| Crystal | Space group | System | Theory | Remark | Hole mass (harmonic mean over directions) [m_e] |
|---|---|---|---|---|---|
| tetragonal NbF₅ (niobium pentafluoride) | P4/n, no. 85 | at a pressure of 4.5 GPa | vdW-DF | doubtful | 6.206 |
| hexagonal CsAs₄N₃O₆ | P6/mmm, no. 191 | +5.4% shear, axes [1-100] and [11-20] | DFT-PBEsol | doubtful | 2.477 |